Ca2Ir2Sn3 in C2/m by r2SCAN meta-GGA -> 400–700 nm absorption cross section per volume of a sphere in water in the small-particle limit 15 μm²/μm³, 700–1350 nm absorption cross section per volume of a sphere in water in the small-particle limit 7.2 μm²/μm³